First-principles data

HSE06 predicts that RhTi$_2$ (I4/mmm) ((100) biaxial strain, ε$_∥$ = +1%, ε$_⊥$ = 0) has a DOS within ~0.2 eV of E$_F$ of 0.337 states/eV per atom, an average v$_F$ of 5.309 10⁵ m/s, an E(ε) − E(0) of 3.952 meV per atom and an average of the two in-plane principal stresses (tension taken as positive) of 4.118 GPa.
HSE06 predicts that CuTi$_3$ (Fm$\bar{3}$m) (remark: doubtful: the cells may be in different spin or electronic states, so their differences needn't come from the stated change) has a DOS within ~0.2 eV of E$_F$ of 0.330 states/eV per atom.
PBEsol predicts that AlCuN$_2$Ti$_4$ (P$\bar{6}$m2) has a DOS within ~0.2 eV of E$_F$ of 0.609 states/eV per atom, a c$_{11}$ of 312.7 GPa, a c$_{12}$ of 91.79 GPa, a c$_{13}$ of 102.4 GPa, a c$_{33}$ of 286.7 GPa and a c$_{44}$ of 29.59 GPa.
HSE06 gives CMg$_2$Sc$_6$ (Fm$\bar{3}$m) a DOS within ~0.2 eV of E$_F$ of 0.501 states/eV per atom.
PBEsol predicts that rammelsbergite (As$_2$Ni) (Pnnm) has a DOS within ~0.2 eV of E$_F$ of 0.411 states/eV per atom, a G$_{VRH}$ of 58.72 GPa, a VRH Young's modulus of 153.1 GPa, a Voigt-Reuss-Hill Poisson ratio ν$_{VRH}$ of 0.304, a v$_L$ (polycrystal) of 5.373 km s⁻¹ and a S-wave velocity of the polycrystalline material of 2.852 km s⁻¹.
HSE03 predicts that BaAuCuGe2 (I-4m2) has a DOS within ~0.2 eV of E$_F$ of 0.329 states/eV per atom.
HSE06 gives AuCuGe$_2$Sr (I$\bar{4}$m2) (+1.5% isotropic strain within the (001) plane) a DOS within ~0.2 eV of E$_F$ of 0.278 states/eV per atom, an E(ε) − E(0) of 3.356 meV per atom and an average of the two in-plane principal stresses (tension taken as positive) of 1.756 GPa.
rev-vdW-DF2 predicts that AuSb$_2$Sn (Cmmm) (under 0.5 GPa) (remark: doubtful) has a DOS within ~0.2 eV of E$_F$ of 0.493 states/eV per atom.
PBEsol gives CaCu$_2$Ga$_2$La (P$\bar{3}$m1) (lattice fixed to that of SrCaCu$_2$Ga$_2$) a DOS within ~0.2 eV of E$_F$ of 0.941 states/eV per atom, a Drude plasma energy ħω_p averaged over directions of 4.517 eV, an unscreened plasma energy in the basal plane of 4.843 eV, an intraband plasma energy for polarisation parallel to the c axis of 3.781 eV, an orientation-averaged ρλ product of 10.99 10⁻¹⁶ Ω m² and an in-plane ρ$_0$ × λ (⊥ c) of 9.958 10⁻¹⁶ Ω m².
HSE06 gives CePdAs (P63/mmc) a DOS within ~0.2 eV of E$_F$ of 0.276 states/eV per atom, a spin polarisation of the electronic states near the Fermi level of 42.70 % and a highest spin moment of any atom of 1.001 μ_B.
LDA predicts that rock salt CdSe (under 2 GPa) has a DOS within ~0.2 eV of E$_F$ of 0.308 states/eV per atom and an average v$_F$ of 4.684 10⁵ m/s.
r2SCAN gives TiIrPtAu (Pmmm) a DOS within ~0.2 eV of E$_F$ of 0.336 states/eV per atom and an average v$_F$ of 3.214 10⁵ m/s.
r2SCAN predicts that BTi (I4$_1$/amd) has a DOS within ~0.2 eV of E$_F$ of 0.477 states/eV per atom.
optB88-vdW gives C$_4$HfTa$_2$W (Pmm2) a DOS within ~0.2 eV of E$_F$ of 0.306 states/eV per atom.
LDA predicts that As$_2$SiZn (R3m) has a DOS within ~0.2 eV of E$_F$ of 0.153 states/eV per atom and an average v$_F$ of 4.366 10⁵ m/s.
LDA predicts that GaTa (Cmmm) (remark: doubtful) has a DOS within ~0.2 eV of E$_F$ of 0.358 states/eV per atom.
rMS-RPBEl gives Pt5SiP (P4/mmm) a DOS within ~0.2 eV of E$_F$ of 0.425 states/eV per atom.
HSE06 gives Ta2NbSi (Ama2) (-1% biaxial strain in the (010) plane) a DOS within ~0.2 eV of E$_F$ of 0.813 states/eV per atom, an E(ε) − E(0) of 2.828 meV per atom and an average of the two in-plane principal stresses (tension taken as positive) of -2.932 GPa.
LDA predicts that Ta3In (P4/mmm) (+0.8% uniaxial strain along [001]) has a DOS within ~0.2 eV of E$_F$ of 0.566 states/eV per atom, an average v$_F$ of 3.613 10⁵ m/s, an E(ε) − E(0) of 0.339 meV per atom and a uniaxial normal stress (compression negative) of 1.077 GPa.
vdW-DF-cx gives V4GaPb (P4/mmm) a DOS within ~0.2 eV of E$_F$ of 0.669 states/eV per atom.
BLYP+U gives Gd2BiO2 (I4/mmm) (-1% biaxial strain in the (001) plane) a DOS within ~0.2 eV of E$_F$ of 0.128 states/eV per atom, a spin polarisation of the electronic states near the Fermi level of -0.96 % and a highest spin moment of any atom of 6.847 μ_B.
HSE06 predicts that AgGa$_2$Zr (P4/mmm) has a DOS within ~0.2 eV of E$_F$ of 0.270 states/eV per atom and an average v$_F$ of 7.814 10⁵ m/s.
WC gives RuW$_2$ (P4/mmm) (lattice fixed to that of Ta$_2$Ru) a DOS within ~0.2 eV of E$_F$ of 1.417 states/eV per atom.
OFR2 predicts that AgAuInPd (P4$_2$/mmc) has a DOS within ~0.2 eV of E$_F$ of 0.359 states/eV per atom.
HSE06 gives BRh (P$\bar{6}$m2) a DOS within ~0.2 eV of E$_F$ of 0.187 states/eV per atom and an average v$_F$ of 5.326 10⁵ m/s.
HSE06 gives Pd$_2$Si$_4$TiV (P4/mmm) (remark: doubtful: the cells may be in different spin or electronic states, so their differences needn't come from the stated change) a DOS within ~0.2 eV of E$_F$ of 0.457 states/eV per atom.
PBEsol predicts that CN$_2$TiV$_2$ (P3m1) (lattice fixed to that of TiW$_2$CN$_2$) has a DOS within ~0.2 eV of E$_F$ of 0.721 states/eV per atom, a spin polarisation of the electronic states near the Fermi level of -0.03 % and a highest spin moment of any atom of 0.422 μ_B.
r2SCAN+SOC predicts that Cu$_2$Ga$_3$La (P6/mmm) (+0.8% isotropic strain within the (10$\bar{1}$0) plane) has a DOS within ~0.2 eV of E$_F$ of 0.280 states/eV per atom, an E(ε) − E(0) of 1.190 meV per atom and an average of the two in-plane principal stresses (tension taken as positive) of 1.401 GPa.
HSE12s gives Hf2SnN (R3m) a DOS within ~0.2 eV of E$_F$ of 0.311 states/eV per atom and an average v$_F$ of 7.493 10⁵ m/s.
WC predicts that HfGaSi (Imma) has a DOS within ~0.2 eV of E$_F$ of 0.576 states/eV per atom.
HSE06 predicts that CMg$_2$OSc$_6$ (Fm$\bar{3}$m) has a DOS within ~0.2 eV of E$_F$ of 0.529 states/eV per atom, a G$_{VRH}$ of 61.07 GPa, a VRH Young's modulus of 149.2 GPa, a c$_{11}$ of 142.5 GPa, a c$_{12}$ of 62.61 GPa and a c$_{44}$ of 81.16 GPa.
WC predicts that A15 Nb$_3$Sn (Pm$\bar{3}$n) (ε_[001] = -1.6%, uniaxial) has a DOS within ~0.2 eV of E$_F$ of 1.328 states/eV per atom.